According to PET-MAD-S 1.6 (machine-learned potential), ordered Hg0.5Zn0.5S (No. 33) (-1% equibiaxial strain in (001)) (remark: without LO-TO splitting) has a highest zone-center phonon of 322 cm⁻¹.